First-principles data

Task: estimate the HSE06 result for InSbS3 [Pnma] (carriers: electrons).
Answer: min[E_CB2(k) − E_CB1(k)] for k near the CBM (HSE06, up to 5 eV) 0.19 eV

Q: What does r2SCAN+U give for Cu2O3 (copper oxide) [R-3c]?
A: The mean free path at which the normalized cumulative κph reaches 0.5 at 300 K in r²SCAN+U BTE calculations is 95.6 nm, the four-phonon contribution to the total scattering rate of heat-carrying phonons at 300 K (BTE, r2SCAN+U) is 2.6 % and the enhancement of lattice thermal conductivity by isotopic purification at 300 K (r2SCAN+U) is 1.7 %.

Q: What does r²SCAN give for TlLa2I2 (thallium lanthanum iodide) [R-3m]?
A: The bulk modulus B is 14 GPa.

Q: What does r²SCAN give for the (11-28) surface of BeSc4B3O2 [P-6m2]?
A: The surface formation energy is 1.88 J m-2.

Task: estimate the HSE06 result for Ca3Ta2Nb4O12 (calcium tantalum niobium oxide) [Pmc21].
Answer: calculated bandgap 0.00 eV

Q: What does r2SCAN+rVV10 give for Cd2AsI [Pmn21]?
A: The ΔHf is -0.29 eV/atom.

Q: What does r²SCAN give for Ca2MgZn [Fm-3m]?
A: The ΔHf is -0.11 eV/atom.

Task: estimate the r²SCAN result for La3BiS6 (lanthanum bismuth sulfide) [Pmn21].
Answer: density 5.44 g/cc, signed distance to the hull of all other phases (positive above) 15 meV per atom and cohesive energy (E_coh) 5.16 eV/atom

Q: What does r2SCAN+rVV10 give for Se2S [C2]?
A: The density is 4.04 g/cc, the signed distance to the hull of all other phases (positive above) is 35 meV per atom and the cohesive energy (E_coh) is 2.79 eV/atom.

Task: estimate the HSE06 result for AcRh3O6 (actinium rhodium oxide) [C2/m].
Answer: calculated bandgap 3.35 eV

Task: estimate the HSE06 result for InPaO4 (indium protactinium oxide) [P4/mmm].
Answer: calculated minimum direct energy gap 3.99 eV, density 9.25 g/cc and signed distance to the hull of all other phases (positive above) 69 meV per atom

Task: estimate the HSE06 result for Nb3Ti3SbTe13 [R3m].
Answer: calculated bandgap 0.91 eV

Task: estimate the r²SCAN result for TiTaC2 (titanium tantalum carbide) [P42/mmc].
Answer: bulk modulus B 304 GPa

Q: What does r2SCAN+rVV10 give for MoTe [P63/m]?
A: The volume per atom is 27.2 Å3/atom.

Q: What does r²SCAN give for Sr3Cr2O5 (strontium chromium oxide) [Immm]?
A: The maximum atomic magnetic moment μ_max is 2.71 μ_B, the saturation magnetisation μ_0M_s is 0.00 T and the E(lowest non-FM order) − E(FM) is -295 meV per magnetic atom.

Task: estimate the PBEsol result for Mg2NiZnGe2 (magnesium nickel zinc germanide) [P-4m2].
Answer: density 5.41 g/cc, signed distance to the hull of all other phases (positive above) 26 meV per atom and electronic DOS g(EF) 0.32 per eV per atom

Task: estimate the r2SCAN+rVV10 result for NdAsSe [Amm2] (remark: 4f levels left out).
Answer: calculated bandgap 0.26 eV

Q: What does r²SCAN give for Fe3NiPbSb12 (iron nickel lead antimonide) [R-3]?
A: The maximum atomic magnetic moment μ_max is 1.65 μ_B, the saturation magnetisation μ_0M_s is 0.00 T, the absolute spin polarisation at the Fermi level is 0.00 % and the E(lowest non-FM order) − E(FM) is -46 meV per magnetic atom.

Q: What does r2SCAN+rVV10 give for Lu2IrIn [Fm-3m]?
A: The ΔHf is -0.69 eV/atom.

Q: What does PBEsol give for intermetallic FeCo7 [Fm-3m]?
A: The phonon-limited electrical resistivity at 300 K in the lowest-resistivity direction is 2.46 uOhm cm, the average transport spin polarization P (phonon scattering only) is 93 %, the unsigned mean current spin polarisation with phonon scattering alone is 93 % and the largest phonon-limited transport spin polarisation along any direction is 93 %.

Task: estimate the r2SCANh result for GaInCdGeN4 [Pc].
Answer: static k value 10.8

Task: estimate the r²SCAN result for Co3Be4B2 (cobalt beryllium boride) [P-62m].
Answer: bulk modulus B 214 GPa

Q: What does r²SCAN give for Y4Tc6RuRh [P-3m1]?
A: The ΔHf is -0.31 eV/atom.

Q: What does HSE06 give for Ti3GeO8 [P-4m2]?
A: The magnetic moment per atom is 0.00 Bohr magnetons per atom.

Task: estimate the r2SCAN+U result for RhIrWO6 (rhodium iridium tungsten oxide) [P321].
Answer: density 9.92 g/cc and signed distance to the hull of all other phases (positive above) 74 meV per atom

Q: What does r²SCAN give for Mn16Ge3SbTe8 [C2/m]?
A: The density is 5.25 g/cc, the signed distance to the hull of all other phases (positive above) is 44 meV per atom, the cohesive energy (E_coh) is 3.38 eV/atom and the electronic DOS g(EF) is 0.31 per eV per atom.

Q: What does r²SCAN give for TiSiAs [P4/nmm] (spin-orbit: if heavy)?
A: The 300 K resistivity of 8-nm-wide square nanowires from r2SCAN, corrected for spin-orbit interaction where applicable is 31.8 uOhm cm.

Task: estimate the r²SCAN result for the (101) surface of RaHg [Cmcm].
Answer: workfunction 2.41 eV

Q: What does r²SCAN give for the (310) surface of Hg [Im-3m]?
A: The surface formation energy is 0.23 J m-2.

Task: estimate the r2SCAN+rVV10 result for Ga2MgAs2S4 [R-3m].
Answer: shear modulus of elasticity 22 GPa and elastic modulus 55 GPa

Task: estimate the r²SCAN result for NbSiO4 [I41/amd] (temperature: 300) (remark: without scattering by spins).
Answer: r2SCAN Boltzmann-transport lattice thermal conductivity κl along the best-conducting direction at 300 K 27.90 W/(m·K), average LTC at 300 K excluding isotope scattering, from r2SCAN Boltzmann transport calculations 21.25 W/(m·K), r2SCAN-BTE κl ∥ a at 300 K 17.84 W/(m·K), κL along b at 300 K (r2SCAN, phonon BTE) 17.84 W/(m·K) and c-axis phonon thermal conductivity κph at T = 300 K (Boltzmann transport equation, r²SCAN meta-GGA) 27.90 W/(m·K)

Q: What does r²SCAN give for intermetallic BaAg8 [Cmcm]?
A: The density is 8.22 g/cc, the signed distance to the hull of all other phases (positive above) is 37 meV per atom, the cohesive energy (E_coh) is 2.85 eV/atom and the electronic DOS g(EF) is 0.28 per eV per atom.